First-principles data

* UGeSe (space group #139), uniaxial strain ε = +1.5% along [001]: hybrid DFT (HSE06) density of states within about 0.2 eV of the Fermi level 0.176 states/eV per atom, spin polarisation near the Fermi level 8.16 %, largest spin moment on one atom 1.949 μB; vs experiment: unstrained UGeSe (UGeTe type, I4/mmm): ordered moment 0.3 μB (for U)
* In<sub>5</sub>AgLa (space group #123): MS-B86bl density of states within about 0.2 eV of the Fermi level 0.430 states/eV per atom